{"formula": "Ge2S3H2", "sg": "R-3", "case": "ε_biax = +0.75% in the (0001) plane", "xc": "r2SCAN+D3(BJ)", "mean electron effective mass [electron masses]": 0.76}
{"formula": "Ni2PdSi2", "sg": "I4/mmm", "case": "2 GPa", "xc": "PBEsol", "reflectance at 589 nm [%]": 59.57, "refractive index at 589 nm": 2.888, "extinction coefficient at 589 nm": 3.668, "refractive index at 193 nm": 1.702, "extinction coefficient at 193 nm": 2.088}
{"formula": "Au4PdU", "sg": "F-43m", "xc": "PBEsol", "formation energy [eV per atom]": -0.04}
{"formula": "VBaO2H", "sg": "P4/mmm", "xc": "N12", "density of states within about 0.4 eV of the Fermi level [states/eV per atom]": 0.476, "largest spin moment on one atom [μB]": 1.421}